rhombohedral CdIn₆Br₈ (R3̄) was studied in r2SCAN meta-GGA, where its electronic band gap at the r2SCAN level without SOC equals 2.40 eV. tetragonal V₂Pd₃ (I4/mmm) was studied in r2SCAN meta-GGA (remark: metallic, and in good metals electrons carry most of the heat), where its B/G ratio equals 2.27, its longitudinal wave velocity equals 5.09 km s⁻¹, its transverse sound velocity equals 2.68 km s⁻¹, its average acoustic velocity equals 3.00 km s⁻¹, its Debye temperature (ΘD) equals 366 K and its minimum lattice thermal conductivity κ_min equals 0.98 W m-1 K-1. Within r2SCAN+U, monoclinic Zn₂CrSbO₆ (P2₁/m) is found to have an electron DOS effective mass of 0.32 m_e, a Nc at room temperature of 4.5e+18 per cm³, an energy offset of the next same-spin conduction band of 1.11 eV, an energy separation to the opposite-spin conduction band minimum of 0.01 eV, a mh* of 4.7 m_e and a hole density-of-states effective mass of 3.5 m_e. Within r2SCAN meta-GGA, monoclinic NbVIr₂Sn₂ (Pm) is found to have a volume of 19.2 Å³/atom. Within r2SCAN meta-GGA, cubic Sc₂PtAu (Fm3̄m) is found to have a D(EF) of 0.61 per eV per atom. Within r2SCAN+U, monoclinic MnAlPaO₅ (C2/c) is found to have an energy above hull (E_hull) of 272 meV/atom, a ρ of 7.27 g/cm3 and a DFT+SOC formation energy of -3.069 eV/atom. Within r2SCAN+rVV10, Sr3P (R-3m) is found to have an electric field gradient (EFG) Vzz at phosphorus nuclei of 2.37 ×10²¹ V/m² and a P quadrupolar asymmetry parameter ηQ of 0.00. tetragonal Zr₅TaRu₄ (P4/mmm) was studied in r2SCAN meta-GGA, where its unscreened free-electron (Drude) plasma energy equals 4.39 eV, its minimum Drude plasma frequency over polarization directions equals 3.33 eV, its lowest plasmon energy equals 12.64 eV, its solar absorptance αs (opaque) equals 42 %, its T_vis of a 10 nm film equals 21 % and its hyperbolic spectral bandwidth Δ(ħω) equals 0.00 eV.